Compound; Space group; Theory; Remark; net magnetization [Bohr magnetons per atom]
tetragonal NaTa6C6F2; P-4m2, #115; r²SCAN; -; 0.00
Ca2HfGeO6; Cmc21; r²SCAN; -; 0.00
hexagonal tantalum tungsten carbide TaWC2; P-6m2, #187; r²SCAN; the magnetic order is undecided; 0.10
Ni4Hg2ZnAl2; I4/mmm; PBEsol; -; 0.00
hexagonal hafnium beryllium germanide Hf6BeGe2; P-62m, #189; r²SCAN; -; 0.00
monoclinic gallium titanium oxide Ga2Ti7O6; C2/m, #12; r²SCAN; -; 0.00
triclinic BiIn4Sb3O16; P-1, #2; r²SCAN; -; 0.00
hexagonal Hf3Ti3Ge2B; P-62m, #189; r²SCAN; -; 0.00